DFT results

According to HSE06, a Si dangling bond (backed by three O) with added NH2 near the interface of SiO2 on Si(001) (3.1 Å into the amorphous SiO2 from interface 1) (remark: one site in one model; the site was built around H, so may be tight; a lower structure may be missing; not checked against measurements) has a passivation reaction energy (negative if exothermic) exchanging atoms with N2 molecules and H2 molecules (Fermi level at mid-gap of Si) of -3.79 eV and a passivation energy with NH₃, releasing 1/2 H₂ (negative if exothermic, Fermi level at Si midgap) of -2.68 eV. According to r²SCAN, lanthanum- and scandium-doped Pca2_1 Hf₀.₅Zr₀.₅O₂ with the two dopants on 3.12% and 3.12% of the cation sites respectively and 1.56% of the O sites vacant for charge compensation (stress-free, one quasi-random Hf15Zr15LaScO63 cell, single domain, axis 1 the long one and 3 along the polarization as counted from fluorite) (remark: not checked against measurements) has an elastic constant C11 of 355 GPa, an elastic constant C22 of 375 GPa, an elastic constant C33 of 377 GPa, an elastic constant C23 of 122 GPa, an elastic constant C13 of 106 GPa and an elastic constant C12 of 135 GPa.